Computed values

Task: estimate the r2SCAN result for CsVTeO$_6$ (space group Ima2).
Answer: mass per unit volume 5.27 g cm⁻³, energy relative to the most stable decomposition products -31 meV atom⁻¹ and cohesive energy (E$_{coh}$) 4.63 eV/atom

Q: What does r2SCAN give for CaTe$_3$ (space group Im$\bar{3}$m)?
A: The mass per unit volume is 5.31 g cm⁻³, the energy relative to the most stable decomposition products is 116 meV atom⁻¹, the cohesive energy (E$_{coh}$) is 3.07 eV/atom and the N(E$_F$) is 0.32 per eV per atom.

Q: What does r2SCAN+U+rVV10 give for hexagonal SrNiO3 (space group P63/mmc)?
A: The mass per unit volume is 5.52 g cm⁻³ and the energy relative to the most stable decomposition products is 15 meV atom⁻¹.

Q: What does r2SCAN give for NaBiF4 (space group R-3m)?
A: The mass per unit volume is 5.72 g cm⁻³ and the cohesive energy (E$_{coh}$) is 3.84 eV/atom.

Q: What does r2SCAN give for SrPb(CO$_3$)$_2$ (space group R3m)?
A: The mass per unit volume is 5.30 g cm⁻³, the energy relative to the most stable decomposition products is 26 meV atom⁻¹ and the cohesive energy (E$_{coh}$) is 5.64 eV/atom.

Task: estimate the r2SCAN result for K$_2$ZrAs$_2$O$_6$ (space group R$\bar{3}$m).
Answer: mass per unit volume 3.98 g cm⁻³, energy relative to the most stable decomposition products 41 meV atom⁻¹ and cohesive energy (E$_{coh}$) 4.94 eV/atom

Task: estimate the r2SCAN result for CaRhSi2P (space group I4mm).
Answer: mass per unit volume 4.54 g cm⁻³, energy relative to the most stable decomposition products 145 meV atom⁻¹, cohesive energy (E$_{coh}$) 4.81 eV/atom and N(E$_F$) 0.22 per eV per atom

Q: What does r2SCAN+rVV10 give for Bi2O3 (space group C2/c)?
A: The mass per unit volume is 9.45 g cm⁻³ and the cohesive energy (E$_{coh}$) is 4.03 eV/atom.
Experiment gives Bi2O3 (P21/c) a cohesive energy of 1735.6 kJ/mol (298.15 K, enthalpy of atomisation at 298 K). Experiment gives Bi2O3 (α, P21/c) a density of 9.39 g/cm³.

Q: What does r2SCAN+U give for Li2VO(P2O7) (space group P21/c)?
A: The mass per unit volume is 2.97 g cm⁻³ and the energy relative to the most stable decomposition products is 33 meV atom⁻¹.

Task: estimate the r2SCAN result for wurtzite GaP.
Answer: mass per unit volume 4.13 g cm⁻³, energy relative to the most stable decomposition products 10 meV atom⁻¹ and cohesive energy (E$_{coh}$) 3.63 eV/atom
When GaP (F-43m) is measured, the cohesive energy is 697 kJ/mol, or 3.61 eV per atom (heats of formation). When GaP (cubic -43m, F-43m) is measured, the density is 4130 kg/m³.

Task: estimate the r2SCAN result for CuGaTe2 (space group P-4m2).
Answer: mass per unit volume 5.90 g cm⁻³, energy relative to the most stable decomposition products 8 meV atom⁻¹ and cohesive energy (E$_{coh}$) 3.16 eV/atom
When CuGaTe2 (I-42d) is measured, the cohesive energy is 3.239 eV per atom (heat of atomization). When CuGaTe2 (chalcopyrite, I-42d) is measured, the density is 5.99 g/cm³.

Q: What does rev-vdW-DF2 give for tellurantimony (Sb$_2$Te$_3$)?
A: The mass per unit volume is 6.35 g cm⁻³, the energy relative to the most stable decomposition products is -30 meV atom⁻¹ and the N(E$_F$) is 0.00 per eV per atom.
In the lab, Sb2Te3 (R-3m) shows a density of 6.511 g/cm³ (tellurantimony, calculated from cell, X-ray).

Task: estimate the r2SCAN result for PbMo$_6$S$_8$ (space group R$\bar{3}$).
Answer: mass per unit volume 5.99 g cm⁻³, energy relative to the most stable decomposition products -14 meV atom⁻¹, cohesive energy (E$_{coh}$) 4.81 eV/atom and N(E$_F$) 0.54 per eV per atom
When it is measured, the density is 6.18 g/cm³ (Chevrel).

Task: estimate the r2SCAN result for LaOsN (space group P42/mmc).
Answer: mass per unit volume 10.38 g cm⁻³, energy relative to the most stable decomposition products 291 meV atom⁻¹, cohesive energy (E$_{coh}$) 6.34 eV/atom and N(E$_F$) 0.44 per eV per atom

Task: estimate the r2SCAN+D4 result for AcAsS (space group P2$_1$/m).
Answer: mass per unit volume 7.07 g cm⁻³ and energy relative to the most stable decomposition products -90 meV atom⁻¹

Q: What does r2SCAN+rVV10 give for TcF$_7$ (space group Aea2)?
A: The mass per unit volume is 3.65 g cm⁻³ and the cohesive energy (E$_{coh}$) is 3.57 eV/atom.

Q: What does r2SCAN give for ScTiPt2 (space group Fm-3m)?
A: The mass per unit volume is 11.99 g cm⁻³, the energy relative to the most stable decomposition products is 138 meV atom⁻¹, the cohesive energy (E$_{coh}$) is 6.04 eV/atom and the N(E$_F$) is 1.01 per eV per atom.

Q: What does r2SCAN+rVV10 give for Pb$_3$GeS$_4$ (space group P2$_1$3)?
A: The mass per unit volume is 6.88 g cm⁻³, the energy relative to the most stable decomposition products is 21 meV atom⁻¹ and the cohesive energy (E$_{coh}$) is 3.78 eV/atom.

Q: What does r2SCAN give for Hf$_3$TiC$_3$N (space group Pm$\bar{3}$m)?
A: The mass per unit volume is 11.21 g cm⁻³, the cohesive energy (E$_{coh}$) is 7.72 eV/atom and the N(E$_F$) is 0.18 per eV per atom.

Task: estimate the r2SCAN result for UWB$_2$ (space group Pnma).
Answer: mass per unit volume 14.17 g cm⁻³, energy relative to the most stable decomposition products 106 meV atom⁻¹, cohesive energy (E$_{coh}$) 6.80 eV/atom and N(E$_F$) 0.69 per eV per atom

Task: estimate the r2SCAN result for SrPbBr$_2$F$_2$ (space group P4mm).
Answer: mass per unit volume 6.14 g cm⁻³, energy relative to the most stable decomposition products 30 meV atom⁻¹ and cohesive energy (E$_{coh}$) 4.13 eV/atom

Task: estimate the PBE result for YSb7 (space group Pm-3m).
Answer: mass per unit volume 6.36 g cm⁻³, energy relative to the most stable decomposition products 135 meV atom⁻¹, cohesive energy (E$_{coh}$) 3.04 eV/atom and N(E$_F$) 0.57 per eV per atom

Task: estimate the r2SCAN result for MgSnSb$_2$ (space group P$\bar{4}$m2).
Answer: mass per unit volume 4.63 g cm⁻³, energy relative to the most stable decomposition products 27 meV atom⁻¹, cohesive energy (E$_{coh}$) 2.70 eV/atom and N(E$_F$) 0.01 per eV per atom

Task: estimate the r2SCAN+rVV10 result for Y$_2$AsTe (space group R$\bar{3}$m).
Answer: mass per unit volume 5.92 g cm⁻³, energy relative to the most stable decomposition products 13 meV atom⁻¹, cohesive energy (E$_{coh}$) 5.34 eV/atom and N(E$_F$) 0.38 per eV per atom